Task: estimate the DFT-r2SCAN result for half-Heusler TiPtGe (F-43m).
Answer: V/N 17.5 Å³ per atom